compound & symmetry & case & functional & result & lab value \\
\hline
tungsten mononitride(11-20) surface & P63mc & slab thickness = 4.3 Å & PBEsol & WF 3.8 eV & WN (phase not stated): work function 5 eV (capacitor top electrode material) \\
CaB3C3 & R3m & Ce substituting for Ca, on 1 of 4 sublattice sites & r2SCAN & near-Fermi-level density of states (DOS, window half-width ≈ 0.4 eV) 0.280 states/eV per atom & - \\
ZrVSe4(010) surface & Pc & slab thickness = 19.0 Å & r2SCAN & total magnetic moment per atom 0.2 μ_B/atom & - \\
SrAuBi & P63/mmc & (11-20) surface, 9.8 Å film & PBE & ionisation energy 3.8 eV & - \\